When tetragonal Ta2MoGa in P4/mmm, No. 123 is calculated with DFT (r2SCAN), the number of 5d electrons per tantalum atom in filled states is 3.9, the DOS-weighted average of E − E_F over occupied Ta 5d states is -2.58 eV, the number of 4d electrons per molybdenum atom in filled states is 5.3, the DOS-weighted average of E − E_F over occupied Mo 4d states is -2.60 eV, the number of 4s electrons per gallium atom in filled states is 1.1 and the DOS-weighted average of E − E_F over occupied Ga 4s states is -7.58 eV.

When VCoCuGa in F-43m is calculated with DFT (r2SCAN), the number of 4s electrons per gallium atom in filled states is 1.2, the occupied Ga 4s band center relative to the valence band maximum is -7.98 eV, the number of 4p electrons per gallium atom in filled states is 2.9 and the occupied Ga 4p band center relative to the valence band maximum is -3.94 eV.

We ran DFT (r2SCAN) on orthorhombic NiRuGaAl in Pmmm, No. 47 and found that its number of 3d electrons per nickel atom in filled states is 8.9, its DOS-weighted average of E − E_F over occupied Ni 3d states is -2.37 eV, its number of 4d electrons per ruthenium atom in filled states is 7.6, its DOS-weighted average of E − E_F over occupied Ru 4d states is -2.97 eV, its number of 4s electrons per gallium atom in filled states is 1.0 and its DOS-weighted average of E − E_F over occupied Ga 4s states is -8.21 eV.

When tetragonal Mg2Ni5GeB2 in P4/mbm, No. 127 is calculated with DFT (r2SCAN), the number of 3d electrons per nickel atom in filled states is 8.9, the DOS-weighted average of E − E_F over occupied Ni 3d states is -2.52 eV, the number of 4s electrons per germanium atom in filled states is 1.5, the DOS-weighted average of E − E_F over occupied Ge 4s states is -9.72 eV, the number of 4p electrons per germanium atom in filled states is 3.3 and the DOS-weighted average of E − E_F over occupied Ge 4p states is -4.42 eV.

We ran DFT (r2SCAN) on U2Co3Si in P63/mmc and found that its number of 3p electrons per silicon atom in filled states is 2.7 and its DOS-weighted average of E − E_F over occupied Si 3p states is -3.86 eV.

We ran r²SCAN+rVV10 on Cs2TlPCl6 in Fm-3m and found that its number of 5p electrons per cesium atom in filled states is 6.0, its occupied Cs 5p band center relative to the valence band maximum is -8.82 eV, its number of 6s electrons per thallium atom in filled states is 1.9, its occupied Tl 6s band center relative to the valence band maximum is -4.95 eV, its number of 6p electrons per thallium atom in filled states is 0.9 and its number of 3p electrons per phosphorus atom in filled states is 2.3.

When orthorhombic Y4SiCSb in Cmcm, No. 63 is calculated with DFT (r2SCAN), the number of 4d electrons per yttrium atom in filled states is 2.0, the number of 3p electrons per silicon atom in filled states is 3.4, the DOS-weighted average of E − E_F over occupied Si 3p states is -2.14 eV, the number of 2p electrons per carbon atom in filled states is 3.3, the DOS-weighted average of E − E_F over occupied C 2p states is -2.72 eV and the number of 5s electrons per antimony atom in filled states is 1.5.

We ran DFT (r2SCAN) on tetragonal Pu2MgGe2 in P4/mbm, No. 127 and found that its number of 4p electrons per germanium atom in filled states is 2.9 and its DOS-weighted average of E − E_F over occupied Ge 4p states is -2.29 eV.